Simulation summary

| Compound | Case | Theory | Remark | Result |
|---|---|---|---|---|
| ScF3(100) at its fivefold site | ligand transfer F* + Hacac → acac* + HF, which hands acac to a top Sc atom (originally bonded to 5 F), periodic surface cell, 1.62 nm² in area | r²SCAN+rVV10 | this method missed its lab check on barriers; a higher saddle may lie on the way; a lower path may exist | activation barrier relative to the adsorbed state 0.92 eV; transition-state energy relative to the separated reactants -0.98 eV; backward barrier from the adsorbed product state 0.86 eV; effective barrier including desorption, defined as the largest rise from any state to a later state 1.03 eV |
| hydroxylated α-cristobalite SiO2(101) with 4.9 single silanols per nm² | reaction O-Hf(C5H5)(NMe2)2* + H2S → O-Hf(C5H5)(NMe2)(SH)* + HNMe2 (co-reactant's ligand exchange; following O-H* + HfCp(NMe2)3 → O-Hf(C5H5)(NMe2)2* + HNMe2; the grafted Hf is bonded to one O of the surface), slab model with a 1.63 nm² lateral cell | ωB97M-V//r²SCAN+rVV10 | r2SCAN+rVV10 missed its lab check on barriers; a lower path may exist | activation barrier relative to the adsorbed state 0.74 eV; transition-state energy relative to the separated reactants 0.33 eV; backward barrier from the adsorbed products 1.10 eV |
| (0001) face of beta-Si3N4 carrying 6.0 OH and 6.0 NH groups per square nanometer | etch step (*N)SiF3 + H2O(g) → *NH + SiF3(OH)(g) (H2O breaking the last Si-N back bond; once the site has reacted with 2 HF), simulation box with 1.50 nm² in-plane area | HSE06-D3(BJ)//r²SCAN+rVV10 with a ωB97M-V cluster correction | r2SCAN+rVV10 missed its lab check on barriers; the surface is metastable, as it has a lower form | activation barrier relative to the adsorbed reactants 1.63 eV; transition-state energy relative to the separated reactants 1.07 eV; backward barrier from the surface-bound products 2.15 eV |
| HfAl2O5 in the amorphous state | reaction Al-O + NH3 → Al-NH2 + H-O of one molecule with one Al-O bond, scission of a representative 1.85 Å bond, with 5 O around the attacked aluminum and 3 Al around the leaving oxygen, whose other bonds lie 100° and 131° from it | rev-vdW-DF2 on r²SCAN+rVV10 geometries | barely checked against measurements; a learned potential made the glass; other bonds change too; probably about 0.2 eV too low, to judge by coupled cluster on molecules; the search is unsure in glasses with a metal; includes the molecule's move from another atom, where it may react more easily | transition-state energy above the molecule's lowest state beside the bond 1.95 eV |